Simulation summary

amorphous InGaZnO_x (In/Ga/Zn molar ratio 1/1/2), Ga atom (with a share of the trapped electrons; neighbours O at 1.90, 1.93 and 2.06 Å; nearest metal Zn at 2.67 Å; 3.5 Å from the defect) at an O vacancy holding one H (charge -1; as H on metal; the missing O was bonded to 2 Ga and 1 Zn; nearest metals Ga at 1.6 Å, Zn at 2.0 Å, In at 3.0 Å, Zn at 3.2 Å and Zn at 3.4 Å); DFT-r2SCAN (remark: not checked against measurements; a learned potential made the glass; it may ionize in a larger cell; metals trap two of the electrons, and in HSE06 such forms are almost never as stable as charge +1; includes a lasting rearrangement of the glass; without the cell's charged background, about 0.2 eV higher per unit of positive charge; with the core hole its sign may differ); initial-state Ga 1s binding-energy shift (relative to its element's mean in the defect-free film) 0.03 eV; initial-state Ga 1s binding-energy shift (relative to the same atom without the defect) 0.24 eV
monoclinic (P21/c) HfO2 with Sc on 6.25% of the cation sites and compensating vacancies on 1.56% of the O sites, clamped to the polar phase's (111) plane at +1% biaxial strain, in its own lowest orientation, one quasi-random Hf30Sc2O63 cell; r2SCAN+rVV10 (remark: not checked against measurements); shortest edge of the pseudocubic cell 4.916 Å; middle edge of the pseudocubic cell 5.070 Å; longest edge of the pseudocubic cell 5.270 Å